First-principles data

tetragonal ordered HgTe$_{0.25}$Se$_{0.25}$S$_{0.5}$ (I-42m, tetragonal) by r2SCAN+rVV10 => atomic volume 29 A^3/atom